Calculated properties

crystal & symmetry & system & method & remark & result \\
\hline
hexagonal dipalladium silicide & P-62m & Ru incorporated on the Si sublattice, most stable of the symmetry-inequivalent sites & RPBE on r2SCAN geometries & - & local magnetic moment on Ru 1.11 μ_B \\
W at the Hf site near the interface of a-HfO2 on ML WSe2 & - & site in the amorphous HfO2 film, 2.7 Å off interface 1, CN = 7 (O) & HSE06+D3(BJ) & one site in one model; this method missed its lab check & a_iso (183W, atom with the most spin, q = +1) -99.0 MHz \\
hexagonal titanium silicocarbide & P6_3/mmc & La diffusing by the vacancy mechanism, substituting for Si, as a complex with a vacant Si site & RPBE on r2SCAN geometries & not checked against measurements & Eb(solute–vacancy), with Eb > 0 for attraction -0.07 eV \\
bare (0001)-oriented cobalt surface & - & surface Co atom (bonded to 9 Co, and to Cl of the adsorbate; 0.1 Å above the adsorbate-free surface's top heavy atom; one of 4 alike) beside intact adsorbed WCl5, θ = 1.19 nm⁻² & r2SCAN ΔSCF on r2SCAN+rVV10 geometries & its lab check passed, but had no case like this; its calibration, in a metal, may not carry over; about the mean of a spin-split line & binding energy of the Co 2p3/2 photoemission line (zero at the Fermi level, calibrated using one measured line) 778.22 eV \\
vacuum-separated Hf0.5Zr0.5O2 (111) slab containing 6 cation planes and constructed from the non-centrosymmetric orthorhombic structure (space group Pca2_1) & - & polar axis c, Hf and Zr in alternate planes, with 1 × (OH⁻ added on the positive face and H⁺ added on the negative face), doped with 1 Si for Hf per 45 Å² cell, dopants in the middle layers & PBEsol on r2SCAN+rVV10 geometries & not checked against measurements; sensitive to the arrangement of H; its sign can depend on which middle layer the dopants took & dopant-induced shift in the vacuum-level step ΔE_vac (P+ surface minus P− surface) 0.31 eV \\
a-InGaO (In:Ga = 2:1) & - & O atom (bonded to 1 In and 2 Ga; 3.14 Å from the defect) at an O vacancy (charge 0; the missing O was bonded to 2 In and 2 Ga; nearest metals In at 1.7 Å, Ga at 1.7 Å, In at 2.1 Å, Ga at 2.9 Å and Ga at 3.6 Å) & r2SCAN & not checked against measurements; a learned potential made the glass; includes a lasting rearrangement of the glass; with the core hole its sign may differ & initial-state O 1s core-level binding energy shift relative to the O average in the defect-free film 0.01 eV; O 1s binding energy shift in the initial-state approximation, relative to the same atom without the defect -0.06 eV \\
gaseous c-Si6H12 & - & name: cyclohexasilane & binary-encounter-Bethe (BEB) theory on G0W0 levels//ωB97X-D3(BJ) & not checked against measurements & Maxwellian electron-impact ionization rate coefficient at Te = 2 eV 9.8e-16 m³/s; Maxwellian electron-impact ionization rate coefficient at Te = 3 eV 7.8e-15 m³/s; Maxwellian electron-impact ionization rate coefficient at Te = 5 eV 4.8e-14 m³/s; Maxwellian electron-impact ionization rate coefficient at Te = 10 eV 2.3e-13 m³/s \\
O vacancy near the interface of ZrO2/SiO2 on the (001) surface of Si & - & 2.8 Å into amorphous ZrO2 from interface 3 (the second SiO2/ZrO2 interface), site bonded to 4 Zr & HSE06 & one site in one model; shallow levels aren't counted; the defect moves or rebonds away from this site; a lower structure may be missing & most stable defect charge state with the Fermi energy at the top of the silicon valence band 2 e; stable charge state at the Si CBM 0.00 e \\
N2O adsorbed on Mo(110) precovered with 1.7 C6H6 per nm² & - & 1.75 nm² cell & r2SCAN+rVV10//rev-vdW-DF2 & the same calculation in rev-vdW-DF2 missed its lab check on clean surfaces; an adsorbed state may be short-lived; it may split as it lands & energy of adsorption (negative = exothermic) -3.26 eV \\
product complex of the gas-phase protolysis NiCp2 + HBr → NiCpBr + CpH & - & spin triplet & PW6B95-D3(BJ)//ωB97X-D3(BJ) & not checked against measurements & relative enthalpy ΔH at 298 K (isolated reactants taken as zero) -33.9 kJ/mol \\
a-InGaZnO4 (cooling rate 270 K/ps) & - & O atom (neighbours Zn at 1.91 Å (which has 4 O), In at 2.10 Å (5 O), Zn at 2.14 Å (5 O), In at 2.31 Å (5 O)), no defects, quench #7, broadening = 1 eV, energy calibrated to expt. ZnO peak & LAK with a full core hole on r2SCAN geometries & not checked against measurements; a learned potential made the glass & O K-edge XANES peak height (absolute cross section, peak 1 of 2) 1.00 Mb; peak absorption cross section at the oxygen K edge (2nd peak out of 2) 0.71 Mb \\
β-Si3N4(0001) with 6.0 NH2 and 6.0 NH per nm² & - & reaction N-Ta(NtBu)(NEt2)2* + N2H4 → N-Ta(NtBu)(NEt2)(NHNH2)* + HNEt2 (co-reactant's ligand exchange; following N-H* + Ta(NtBu)(NEt2)3 → N-Ta(NtBu)(NEt2)2* + HNEt2; the grafted Ta is bonded to one NH of the surface), 1.50 nm² cell & r2SCAN+rVV10 & - & d_Ta–N (newly formed bond, final state) 1.98 Å \\
diamond cubic Si & Fd-3m & Pt on Si's site next to interstitial F, in its lowest form at each charge & r2SCAN & - & lowest eigenvalue of the elastic dipole tensor in charge state 0 (positive for lattice expansion) -1.4 eV; middle principal value of the elastic dipole tensor Pij at q = 0 (positive = expands the crystal) 3.5 eV; largest eigenvalue of the defect force-dipole tensor at charge 0 (positive when the defect expands the lattice) 18.4 eV \\
ordered inverse spinel dizinc stannate & P4_122 & As interstitial & r2SCAN & - & minimum As–O interatomic distance in charge state +3 1.75 Å; minimum As–O interatomic distance in charge state +1 1.84 Å \\
α-cristobalite SiO2(101) surface with 4.9 single silanol groups per nm² & - & Sb atom (in C2H6O2Sb; bonded to 2 O, and to O of the surface) of the adsorbed product of the step O-Sb(OEt)2* + H2O → O-Sb(OH)(OEt)* + EtOH (earlier: Sb(OEt)3 binds at O-H and loses OEt as EtOH), θ = 0.61 nm⁻² & r2SCAN ΔSCF on r2SCAN+rVV10 geometries & not checked against measurements; the product may have lower forms; less sure, as electrons probably drifted into a level that the hole pulls down & core-level Sb 3d5/2 binding-energy shift (relative to Sb bonded to 3 O in gaseous Sb(OEt)3) 0.92 eV; final-state (screening) part of the Sb 3d5/2 shift (relative to Sb bonded to 3 O in gaseous Sb(OEt)3) -0.42 eV \\
monolayer MgCl2 on monolayer GaS in antiparallel AbbA CbA stacking & - & stacking order: bottom → top, anions: uppercase, in-plane lattices: strained to match & r2SCAN+rVV10 & not checked against measurements & total energy relative to the AbbA BaC-stacked bilayer 1.51 meV per unit cell; interlayer gap Δz between the interfacial atomic planes 3.174 Å; electrostatic potential jump from the vacuum below to the vacuum above 103.5 mV; interlayer shear mode (SM) frequency for rigid layers 18.0 cm^-1; interlayer breathing mode frequency in the rigid-layer approximation 35.9 cm^-1; interlayer charge transfer (electrons moved from the lower to the upper layer) -2.58 ×10¹² cm⁻² \\